DFT results

Calculations on LiMnH2F6 (P1) with r²SCAN+rVV10 yield a ρ_calc of 2.90 g/cm3, an energy relative to the most stable decomposition products of 63 meV atom⁻¹ and a cohesive energy (E_coh) of 3.93 eV/atom.